When the (001) face of niningerite (MgS) (12.9 Å film) is calculated with PET-OMat-S (machine-learned potential), the surface energy γ is 0.39 J m⁻².
We ran HSE06@PBE on the (001) face of ordered Si0.5Ge0.5 (#15) (13.9 Å film, hydrogen-capped) and found that its ionisation energy is 5.04 eV.
When L10 AuAg (P4/mmm) is calculated with DFT-PBEsol, the D(E) averaged from about 0.2 eV below to about 0.2 eV above E_F is 0.288 states/eV per atom and the average band velocity magnitude at E_F is 12.53 10⁵ m/s.
We ran DFT-PBEsol on the (110) face of B2 MnNi (#221) (6.1 Å film) and found that its magnetic moment is 2.18 μB/atom.
When the (10-10) face of MoVN2 (#164) (7.2 Å film) is calculated with DFT-PBEsol, the D(E) averaged from about 0.2 eV below to about 0.2 eV above E_F is 0.635 states/eV per atom.
We ran PBE+D3(BJ) on the (100) face of anti-Ruddlesden-Popper Ca4P2O (9.0 Å film) and found that its ionisation energy is 2.94 eV.
We ran DFT-PBE on the (100) face of Ti2CSi (#31) (6.0 Å film) and found that its surface energy γ is 1.96 J m⁻².
We ran DFT-PBEsol on a neutral barium vacancy (VBa) in SnZrBa2O6 (#123) (30-atom cell) (remark: doubtful) and found that its total magnetic moment per cell is 0.424 μB and its largest single-site spin moment (m_max) is 0.044 μB.
In the lab, bulk InCuSe2 (chalcopyrite, I-42d) shows a band gap of 1.0 eV (direct). We ran DFT-HSE06 on the (110) face of alpha-InCuSe2 (8.2 Å film) and found that its calculated bandgap is 1.57 eV.
When the (11-20) face of ZnCdMg2O4 (#156) (6.7 Å film) is calculated with DFT-PBE, the ionisation energy is 5.77 eV.
When hcp Mg is calculated with DFT-PBE, the ρλ product along [001] is 8.889 10⁻¹⁶ Ω m².
When the (100) face of Al3Ga2P3As2 (#44) (5.9 Å film) is calculated with DFT-PBE, the E_vac − E_CBM is 4.99 eV.
When Pd6SiGe2 (#174) is calculated with DFT-PBE, the D(E) averaged from about 0.4 eV below to about 0.4 eV above E_F is 0.218 states/eV per atom.
When CuCoGe2 (#31) is calculated with DFT-PBEsol, the E_f is -0.12 eV/atom.
We ran SCAN on Al6Pt3NiRu2 (#8) (remark: doubtful: it includes the strain energy of another functional's geometry) and found that its RuNi2Al3–RuPt2Al3 mixing energy (Cmmm endmembers as reference) is -1.970 meV per atom.
We ran DFT-PBE on Zn4ScNaN4 (#10) and found that its reciprocal of the direction-averaged inverse hole effective mass is 0.341 m0.